tetragonal SSeTe₂Zn₄ (P-42m) / DFT (LDA) (remark: doubtful: it includes the strain energy of another functional's geometry) / ΔE_mix vs. P-43m Zn₄Te₃Se and P-43m Zn₄SeS₃: 31.69 meV/atom